First-principles data

Q: What does r2SCAN molecular dynamics give for one impact of a neutral 25 eV Cl atom on adsorbate-free monoclinic HfO2(-111) (normal impact, aimed 0.1 Å from the top Hf atom, perpendicular distances of the path 1.69 Å to O level with the top and 0.10 Å to Hf 0.9 Å below the top, slab temperature 0 K) (remark: the total energy wasn't well conserved; one trajectory, not a mean)?
A: The greatest recoil energy of any of the slab's O atoms is 1.90 eV and the greatest recoil energy of any of the slab's Hf atoms is 11.72 eV.